Calculated properties

Task: estimate the rev-vdW-DF2 result for aniline adsorbed on bare Ni(111) (coverage 1.20 per nm², intact).
Answer: shortest bond from adsorbate C to surface Ni 2.03 Å